Computed values

Within DD-r2SCAN, the La-N pair (La(Zr)–N(O)) in HfZrO₄ (Pc, monoclinic) (ordered phase of the alloy, minimum-energy defect configuration at each q) (remark: its two charges lie on unlike sites or axes; not checked against measurements) is found to have a transition level above valence band (+2/+1) of 1.99 eV, a pressure coefficient of the transition level's height above the valence band (+2/+1) of -3 meV/GPa and a pressure coefficient of the transition level's depth below the conduction band (+2/+1) of 16 meV/GPa. Within PBEsol ΔSCF on r2SCAN+rVV10 geometries, a Hf atom (bonded to 3 N and C, and to 2 Ir of the surface) of intact adsorbed HfCp(NMe2)3 on clean Ir(111) (adsorbed at an areal density of 0.98/nm²) (remark: its lab check passed, but had no case like this; partly dissociated, with a bond stretched by over 18%; its calibration, in a metal, may not carry over; less sure for a transition metal in a compound) is found to have a core-level Hf 4f7/2 binding energy (from the Fermi level, calibrated to one measured line) of 14.99 eV. Within DFT-r2SCAN, Ta transport along the (20-21)/[1-210] symmetric tilt grain boundary in hexagonal close-packed Ru (remark: this method missed its lab check) is found to have a migration barrier of the pair of substitutional Ta and a vacancy on Ru sites (along [1-210]) of 2.01 eV and a migration barrier of the pair of substitutional Ta and a vacancy on Ru sites (along [10-1-4]) of 3.20 eV. The Al-N pair (Al(Y)–N(O)) in cubic Y₂O₃ (charge 0, C1 symmetry, local vibrational mode: the 2nd highest of 2, mainly a stretch of O-Al) was studied in PBEsol at r2SCAN's lattice (remark: its lab check passed, but had no case like this; may lie within the host's longitudinal optical band), where its harmonic wavenumber equals 606 cm-1.